DFT results

compound & symmetry & system & theory & result \\
\hline
HfGa & P-6m2 & - & vdW-DF-cx & density of electronic states g(E) within roughly 0.2 eV on either side of the Fermi level 1.048 states/eV per atom; mean Fermi speed 3.971 10⁵ m/s \\
Pb2Pd & I4/mmm & - & TPSS & density of electronic states g(E) within roughly 0.2 eV on either side of the Fermi level 0.589 states/eV per atom; mean Fermi speed 7.586 10⁵ m/s \\
orthorhombic ordered W$_{0.5}$Mo$_{0.5}$N & Pmm2 & +0.75% [100] uniaxial strain & r2SCAN & density of electronic states g(E) within roughly 0.2 eV on either side of the Fermi level 0.513 states/eV per atom; mean Fermi speed 5.551 10⁵ m/s; strain-induced change in total energy 0.898 meV per atom; uniaxial stress (tension positive) 3.954 GPa \\
NiTe & - & 2D sheet, +2.4% equibiaxial in-plane strain & PBE & density of electronic states g(E) within roughly 0.2 eV on either side of the Fermi level 0.918 states/eV per atom; average in-plane stress (tensile positive) 1.052 N/m \\
rhombohedral ordered HgS$_{0.5}$Te$_{0.5}$ & R-3m & at 3 GPa & PBE & density of electronic states g(E) within roughly 0.2 eV on either side of the Fermi level 0.502 states/eV per atom; mean Fermi speed 6.216 10⁵ m/s \\
trigonal SnCdSeTe & P3m1 & - & PBE & density of electronic states g(E) within roughly 0.2 eV on either side of the Fermi level 0.055 states/eV per atom \\
orthorhombic NbTiGe$_2$Si$_2$ & F222 & +2% [010] uniaxial strain & PBE & density of electronic states g(E) within roughly 0.2 eV on either side of the Fermi level 0.293 states/eV per atom; strain-induced change in total energy 4.816 meV per atom; uniaxial stress (tension positive) 4.684 GPa \\
hexagonal Sn$_3$Cu$_5$ & P-6m2 & - & r2SCAN & density of electronic states g(E) within roughly 0.2 eV on either side of the Fermi level 0.289 states/eV per atom \\